Computed values

1. rhombohedral BiSiTe3 (R-3), isolated sheet, 2L: rVV10 mean electron mass 0.11 electron masses
2. cubic BaF8Ra3 (Pm-3m): r2SCAN+D3(BJ) mean electron mass 0.46 electron masses
3. monoclinic AsIn3S3 (Cm): HSE03 mean electron mass 0.14 electron masses
4. orthorhombic CuGa2PSSe (C222_1): r2SCAN+D3(BJ)-ATM mean electron mass 0.14 electron masses
5. Cd2SnSe4 (Fmm2): GGA-PBEsol mean electron mass 0.12 electron masses
6. rhombohedral BiCs3Te3 (R3m): HSE mean electron mass 0.48 electron masses
7. orthorhombic ordered Na0.25Li0.75S (C222): GGA-PBEsol mean electron mass 0.70 electron masses
8. monoclinic ordered Mg0.5Cd0.5S0.5Se0.5 (Cm): vdW-DF-cx mean electron mass 0.17 electron masses
9. monoclinic HRb2SbSn (P2_1/m): GGA-PBEsol mean electron mass 0.15 electron masses
10. tetragonal ordered Mg0.4Zn0.6S0.8Se0.2 (I-4m2): r2SCAN+D3(BJ) mean electron mass 0.22 electron masses
11. tetragonal ordered Mg0.5Zn0.25Cd0.25Te (I-4): r²SCAN mean electron mass 0.16 electron masses
12. monoclinic ordered Sn0.5Ge0.5SSe (Cm), isolated sheet, number of layers: 1: HSE06+D3 (remark: doubtful) mean electron mass 0.35 electron masses
13. monoclinic BiClO2Sr (P2_1/m): GGA-PBEsol mean electron mass 0.83 electron masses
14. K2PdF3Br (Amm2): r2SCAN+D3(BJ) (remark: doubtful) mean electron mass 1.20 electron masses
15. monoclinic barium metaniobate (C2/m): HISS mean electron mass 1.05 electron masses
16. RbScHgBr6 (P312): r2SCAN+D3(BJ) mean electron mass 0.73 electron masses
17. orthorhombic Ca2MgS2Te (Immm): r2SCAN+D3(BJ) (remark: doubtful) mean electron mass 0.45 electron masses
18. Ba6Mg6AsP5H6 (P31m): mBEEF mean electron mass 0.51 electron masses
19. triclinic AlCdCl4 (P-1), isolated sheet, number of layers: 1: LDA mean electron mass 0.92 electron masses
20. Hf2ZrSnS8 (C2/m): HSE12 mean electron mass 0.54 electron masses
21. monoclinic ordered In2S1.5Se1.5 (Pm), isolated sheet, number of layers: 1: HSE06+D3(BJ) (remark: doubtful) mean electron mass 0.94 electron masses
22. monoclinic HfPt2S3Se3 (Cm), isolated sheet, 2L: rVV10 mean electron mass 0.89 electron masses
23. triclinic ordered Hf0.75Ti0.25Se2 (P1): r²SCAN (remark: doubtful) mean electron mass 1.74 electron masses
24. tetragonal BiGaHf2Pt2 (I-42d): r2SCAN+D3(BJ)-ATM mean electron mass 0.70 electron masses
25. rhombohedral MgNiO3 (R-3): GGA-PBEsol (remark: doubtful) mean electron mass 4.07 electron masses
26. monoclinic GaInSe3 (C2/m): PBEsol+D3(BJ) mean electron mass 0.11 electron masses
27. antifluorite beryllium carbide: WC mean electron mass 0.30 electron masses
28. tetragonal CdNa2O4Ti (I-4): r²SCAN mean electron mass 0.65 electron masses
29. monoclinic F6Ge2Pb (C2/m): GGA-PBEsol mean electron mass 0.77 electron masses
30. monoclinic ClSbSe (C2/m), isolated sheet, number of layers: 1: rVV10 (remark: doubtful) mean electron mass 0.26 electron masses
31. tetragonal MgN4WZn2 (I-42m): LDA mean electron mass 0.57 electron masses
32. orthorhombic Ge2O9PbSi2 (Ama2): r²SCAN mean electron mass 0.85 electron masses